compound  symmetry  system  theory  PBEsol+U+V band gap [eV]
CoWI5  Ama2  element: W  PBEsol+U+V (U and V by linear response)  1.83
MnCrSe2Br  Pnma  element: Cr  PBEsol+U+V (U and V by linear response)  0.38
FeP2O4F4  C2  -  PBEsol+U+V (U and V by linear response)  5.12
sodium chromite  I-4  element: Cr  PBEsol+U+V (U and V by linear response)  2.23
PtAuF6  C2/c  element: Au  PBEsol+U+V (U and V by linear response)  2.12
LiV2F6  P312  element: V  PBEsol+U+V (U and V by linear response)  3.19
RbFeF3  P4/mmm  element: Fe  PBEsol+U+V (U and V by linear response)  4.47
MnB2O4  I-4  -  PBEsol+U+V (U and V by linear response)  4.89
Fe(SO4)F  C2/c  -  PBEsol+U+V (U and V by linear response)  3.49
MgVO2  R-3m  element: V  PBEsol+U+V (U and V by linear response)  3.36
cesium cobalt trichloride  Pm-3m  element: Co  PBEsol+U+V (U and V by linear response)  3.26
cobalt(III) fluoride  C2/c  element: Co  PBEsol+U+V (U and V by linear response)  3.58
SrFe(SO4)2  C2/m  -  PBEsol+U+V (U and V by linear response)  5.36